MS-B86bl predicts that a neutral vacant Cl site in Cs2PtCl4 (P4/mmm) (28-atom supercell, referenced to the pure elements) (remark: doubtful: it includes the strain energy of another functional's geometry) has a formation energy E_f of 2.7 eV.

r²SCAN gives the Ti2CoNiSi2(0 1 0) surface (Pmc21) (20.7 Å thick) an E_vac − E_F of 3.7 eV.

GGA-PBEsol gives a neutral vacant Te site in ordered HgS0.5Se0.25Te0.25 (I-42m) (32-atom supercell) an average nearest-neighbor outward relaxation at the defect site of -0.168 Å and a greatest distance moved by any host atom of 0.976 Å.

HSE predicts that the (11-20) surface of SrPdF6 (R-3m) (7.3 Å film) has an ionization potential of 10.3 eV.

r²SCAN gives substitutional Cd on the In site (site 2 of 2) in KScIn2Br6 (R3) (1-in-6 replacement) a unit-cell parameter a of 7.837 Å, a c-axis length of 19.99 Å, a mean distance between the dopant and its 6 nearest neighbours of 3.132 Å and a change in average atomic volume of -0.926 %.

SOGGA predicts that neutral interstitial C in Pd13Cu3 (Amm2) (32-atom supercell) has a DOS within ~0.4 eV of E_F of 1.221 states/eV per atom.

GGA-PBEsol gives S substituting for P in CeRu2P2 (I4/mmm) (1 in 10) a substitutional energy of 0.9 eV.

r²SCAN predicts that a neutral Pd vacancy in SrMg4Pd2 (P42/mnm) (28-atom cell) has a DOS within ~0.4 eV of E_F of 0.425 states/eV per atom.

rVV10 gives a neutral vacant Mo site (8-fold site) in ordered W0.5Mo0.5S0.5Te1.5 (Pm) (24-atom supercell, referenced to the pure elements) a formation energy E_f of 2.0 eV.

r²SCAN gives the Ga2AlAs3(10-10) surface (P31m) (18.0 Å thick) an ionization potential of 5.2 eV.

r²SCAN predicts that VPt3 (Pmmn) has a computed electronic band gap of 0.0 eV.

GGA-PBEsol predicts that substitutional Sn on the Al site in Ti3Ir2NiAl3 (P-62m) (1-in-9 replacement) has a substitutional energy of 0.4 eV.

GGA-PBEsol predicts that the Ca4Mg3(10-10) surface (R-3) (8.6 Å thick) has a DOS within ~0.2 eV of E_F of 1.007 states/eV per atom.

r²SCAN gives substitutional Hf on the vanadium site in ZrVGe (I4/mmm) (1-in-10 replacement) a substitutional energy of 0.1 eV.

r²SCAN predicts that a neutral vacant vanadium site in V6PdAl (Pm-3) (32-atom supercell) has a DOS within ~0.4 eV of E_F of 1.188 states/eV per atom.

r²SCAN+SOC gives the PdTl2F6(10-11) surface (P-3m1) (10.4 Å thick) a CBM depth below vacuum of 5.8 eV.